Calculated properties

With PBEsol, we obtain for brunogeierite (Fe2GeO4) (remark: in its own antiferromagnetic order) a total magnetic moment per atom of 0.00 μB/atom.